Simulation summary

Within LC-ωPBE-D3(BJ)/SMD//B3LYP-D4, the aqueous cleavage of the Ti-N bond of Ti(OH)3-NHTi(OH)3 (a cluster model of the oxidised surface of a nitride of Ti) by two HF (pathway with the new ligand coordinating to the metal first, 3 additional explicit waters, preformed etchant complex at 1 mol/L) (remark: this method missed its lab check; the change with temperature is unreliable; the metal has fewer neighbors than in many solids, so may react far more easily than its film; the metal may hold too few waters; ωB97M-V's barriers on metals are below measured ones; forms with a further bridge, which can be much lower, were left out) is found to have a log10 of the Eyring rate per bond in s⁻¹ (80 °C, 1 mol/L of preassociated etchant) of 6.9.

Within ωB97M-V/C-PCM//B3LYP-D4, the aqueous cleavage of the Si-O bond of Si(CH2NH2)(OH)2-OSiH3 (a cluster model of a low-k film or a silane's monolayer) by F⁻ (3 further explicit waters, etchant at 1 mol/L, associative path) (remark: this method missed its lab check; the change with temperature is unreliable) is found to have a log10 of the Eyring rate per bond in s⁻¹ (80 °C, 1 mol/L of etchant) of 3.0.

Si–O bond cleavage in Si(OH)2F-OSi(OH)3 (a cluster model of SiO2) by F⁻ in aqueous solution (2 added explicit waters, c(etchant) = 1 mol/L, along the associative path) was studied in LC-ωPBE-D3(BJ)/SMD//B3LYP-D4 (remark: this method missed its lab check; the change with temperature is unreliable), where its log10 of the Eyring rate per bond in s⁻¹ (80 °C, 1 mol/L of etchant) equals 3.3.

the aqueous cleavage of the Ge-O bond of GeH(GeH3)2-OH (a cluster model of germanium) by OH⁻ (3 added explicit waters, c(etchant) = 1 mol/L, along the associative path) was studied in PBE0-D3(BJ)/SMD//B3LYP-D4 (remark: this method missed its lab check; the change with temperature is unreliable), where its log10 of the Eyring rate per bond in s⁻¹ (80 °C, 1 mol/L of etchant) equals 5.6.

the breaking of the Sc-O bond in a cluster model of Sc2O3, Sc(OH)F(H2O)-OSc(OH)2(H2O), by HF with H3O⁺ participation in the aqueous phase (pathway with the new ligand coordinating to the metal first, 3 additional explicit waters, preformed etchant complex at 1 mol/L) was studied in LC-ωPBE-D3(BJ)/SMD//B3LYP-D4 (remark: this method missed its lab check; another path, with a much lower barrier, may be taken instead; the metal has fewer neighbors than in many solids, so may react far more easily than its film; the metal may hold too few waters; ωB97M-V's barriers on metals are below measured ones; forms with a further bridge, which can be much lower, were left out), where its log10 of the Eyring rate per bond in s⁻¹ (25 °C, 1 mol/L of preassociated etchant) equals 5.1.

aqueous cleavage of the Hf-O bond in Hf(OH)3-OZr(OH)3 (cluster model of doped or mixed HfO2) by H2O2 with its O-O bond intact (3 extra explicit H2O, [etchant] = 1 M, incoming ligand coordinates to the metal first) was studied in r²SCAN-D4/SMD//B3LYP-D4 (remark: this method missed its lab check; the change with temperature is unreliable; the metal has fewer neighbors than in many solids, so may react far more easily than its film; the metal may hold too few waters; ωB97M-V's barriers on metals are below measured ones; forms with a further bridge, which can be much lower, were left out), where its log10 of the Eyring rate per bond in s⁻¹ (80 °C, 1 mol/L of etchant) equals 5.4.

Within r²SCAN-D4/SMD//B3LYP-D4, scission of the boron–oxygen bond of BF2-OSi(OH)3, a cluster model of borosilicate glass, by OH⁻ accompanied by N(CH3)4⁺ in water (associative reaction path, 1 M etchant as a preformed complex, 3 added explicit waters) (remark: this method missed its lab check; the change with temperature is unreliable) is found to have a log10 of the Eyring rate per bond in s⁻¹ (80 °C, 1 mol/L of preassociated etchant) of 0.1.

the aqueous oxidation of the Si-H bond of Si(OSiH3)2(SiH3)-H (a cluster model of silicon's native oxide) by peracetic acid with HF (3 further explicit waters, etchant at 1 mol/L, its parts already together, multistep oxidation) was studied in ωB97M-V/C-PCM//B3LYP-D4 (remark: this method missed its lab check; the change with temperature is unreliable), where its log10 of the Eyring rate per bond in s⁻¹ (80 °C, 1 mol/L of preassociated etchant) equals -5.6.